DFT results

## amorphous phase of TiO2, reaction Ti-O + NH3 → Ti-NH2 + H-O of one molecule with one Ti-O bond, one site picked for a low-lying product, d(Ti–O) = 1.79 Å, ∠Ti–O–Ti = 138°, attacked Ti bound to 5 O, leaving O to 2 Ti
r2SCAN+rVV10 results
remark: barely checked against measurements; a learned potential made the glass; other bonds change too; probably about 0.2 eV too low, to judge by coupled cluster on molecules; the search is unsure in glasses with a metal; the attacked bond doesn't fully break
transition-state energy (relative to the free gas and the empty glass): 0.92 eV
activation barrier (from the molecule's lowest state beside the bond): 1.68 eV

## O-MoO2Cl*-bearing amorphous Ta2O5 surface with 4.7 OH per nm², made by O-H* + MoO2Cl2 → O-MoO2Cl* + HCl, reaction MoO2Cl* + H2 → MoHOCl(OH)*, 1.27 nm² supercell
rev-vdW-DF2//r2SCAN+rVV10 results
remark: not checked against measurements; one patch of a glass that a learned potential made; the precursor's own reaction is doubtful; the reference surface relaxed to a lower form; the slab has a lower form
transition-state energy (relative to the separated reactants): 1.48 eV
reaction energy (from the separated reactants to the adsorbed products): 0.35 eV

## amorphous SiO2 surface bearing 4.1 OH groups per nm², reaction [C5H13O2Si]* + Ru(dmbd)(CO)3 → [C5H13O2Si]Ru(dmbd)(CO)2* + CO (Ru(dmbd)(CO)3 = tricarbonyl(2,3-dimethylbutadiene)ruthenium) at a full inhibitor layer of trimethoxy(propyl)silane (bound by Si(nPr)(OMe)3 + H* → SiC5H13O2* + CH4O; 2.8 per nm²), less one molecule per cell,, 1.45 nm² supercell
ωB97M-V//r2SCAN+rVV10 results
remark: not checked against measurements; an unconfirmed saddle; one patch of a glass that a learned potential made; the slab has a lower form
transition-state energy (relative to the separated reactants): 1.01 eV
activation barrier (from the adsorbed state): 1.93 eV

## non-crystalline Si3N4 with 4.3 surface NH2 and 4.3 surface NH per square nanometer, reaction N-H* + MoCl5 → N-MoCl4* + HCl at a full inhibitor layer of HCOOH (bound by HCOOH + NH2* → CHO2* + NH3; 4.3 per nm²), 1.16 nm² supercell
rev-vdW-DF2//r2SCAN+rVV10 results
remark: not checked against measurements; its edge-sharing tetrahedra may be unusually reactive; one patch of a glass that a learned potential made; the slab has a lower form
transition-state energy (relative to the separated reactants): 0.26 eV
activation barrier (from the adsorbed state): 1.18 eV
shift of the transition-state energy by the inhibitor (inhibited less uninhibited surface, each at its best site): 1.10 eV
reaction energy (from the separated reactants to the adsorbed products): -0.86 eV
reaction energy (from the separated reactants to the separated products): -0.54 eV